Computed values

rev-vdW-DF2 gives the reaction Sc(acac)* + H* → Sc* + Hacac* on Sc/Si-terminated ScSi(010) (axes c < a < b) (Hacac: acetylacetone (enol), acac: acetylacetonate) (remark: the program warned about an electronic state; the saddle is only one stage's, and another may be higher; DFT didn't follow the whole path) a d(Sc–O) at the transition state for the bond being cleaved of 2.96 Å, a length of the forming O-H bond in the transition state of 1.02 Å, an imaginary frequency of the transition state (magnitude, rigid slab) of 59 cm-1, a net Bader charge on the adsorbate in the activated complex of -1.05 e and a zero-point energy contribution to the forward activation barrier of 0.06 eV.